{"compound": "La₂YRh₄Sb₃", "space_group": "P4̄m2, tetragonal", "system": "neutral Rh on the Sb site (5-fold site), 30-atom cell, from the pure elements", "method": "optPBE-vdW", "remark": "doubtful: it includes the strain energy of another functional's geometry", "formation energy E_f [eV]": 1.44}
{"compound": "Rb₂PdH₆", "space_group": "Fm3̄m, cubic", "system": "neutral H self-interstitial, 36-atom cell, from the pure elements", "method": "r2SCAN+D3(BJ)", "formation energy E_f [eV]": 0.87}
{"compound": "Y₂Sc₂GaN₅", "space_group": "R3m, rhombohedral", "system": "neutral vacant Sc site (site 2 of 2), 30-atom cell, from the pure elements", "method": "r2SCAN+D3(BJ)", "formation energy E_f [eV]": 10.60}
{"compound": "VCo7", "space_group": "P-6m2", "system": "neutral V-on-Co antisite (site 2 of 3), 24-atom cell, V-rich", "method": "PET-OMat-S (machine-learned potential)", "formation energy E_f [eV]": -0.09}
{"compound": "ScSbSe₂Te", "space_group": "P1, triclinic", "system": "neutral Se self-interstitial, 40-atom cell, from the pure elements", "method": "LDA", "remark": "doubtful: it includes the strain energy of another functional's geometry", "formation energy E_f [eV]": 0.66}
{"compound": "Ga₆AlP₆As", "space_group": "R3m, rhombohedral", "system": "neutral vacant Ga site (site 4 of 6), 42-atom cell, from the pure elements", "method": "vdW-DF2", "remark": "doubtful: it includes the strain energy of another functional's geometry", "formation energy E_f [eV]": 1.70}
{"compound": "Hf₄TiCN₄", "space_group": "I4/m, tetragonal", "system": "neutral C self-interstitial, 30-atom cell, from the pure elements", "method": "r2SCAN", "formation energy E_f [eV]": 3.90}
{"compound": "Hf₄Zr₃C₇", "space_group": "R3̄m, rhombohedral", "system": "neutral Zr on the Hf site (site 1 of 2), 42-atom cell, from the pure elements", "method": "HSE06", "remark": "doubtful: it includes the strain energy of another functional's geometry", "formation energy E_f [eV]": 0.09}